Simulation summary

formula, space group, system, theory, remark, result
MnPtZn2, Pmmn, -, r2SCAN meta-GGA, -, elastic shear modulus 55 GPa; Young modulus 145 GPa
Ti8Si, I4/mmm, -, "r2SCAN, for the best-conducting or the mean polarisation", above a zero of ε1 at 2.08 eV that is too damped to count, lowest plasmon energy (best-conducting or mean polarization) 17.52 eV
Zn2NiSeO6, R3, temperature: 300, HSE06 hybrid DFT, -, fractional four-phonon scattering rate Γ4/Γ_tot of heat-carrying phonons at room temperature from the HSE06 Boltzmann transport equation (BTE) 14.2 %; phonon MFP at 50% of cumulative κL at room temperature from the HSE06 Boltzmann transport equation 34.7 nm
Sc2ZnN, P63/mmc, -, r2SCAN meta-GGA, -, magnetic moment 0.00 Bohr magnetons per atom
AgAu5Si, P4/mmm, -, rev-vdW-DF2, -, volume per atom 17.7 A^3/atom
olivine-type Mg2SnSe4, -, (100) slab, r2SCAN+rVV10, -, E_surf 0.44 J m-2
α-LiBi, -, -, r2SCAN+rVV10, -, magnetic moment 0.00 Bohr magnetons per atom
Li2TiAs2, P-3m1, -, G0W0@r2SCAN, -, τe at 2 eV (G₀W₀) 3.8 fs; hot-electron inelastic mean free path at 2 eV calculated with G0W0 0.9 nm; hot-electron inelastic mean free path at 5 eV calculated with G0W0 1.08 nm; quasihole lifetime at 2 eV from one-shot GW 6.4 fs; hole IMFP at 2 eV (G0W0) 2.4 nm
CaSi2O5, Pbam, (201) surface, r2SCAN meta-GGA, -, E_vac − E_VBM 7.04 eV
Tb5Zn2Sb, I4/mcm, -, r2SCAN meta-GGA, -, K0 60 GPa
CaPt5Si2, I4/mmm, -, r2SCAN meta-GGA, -, calculated band gap 0.00 eV
Rb2GeSe3, C2/m, (11-1) slab, r2SCAN+rVV10, -, E_surf 0.21 J m-2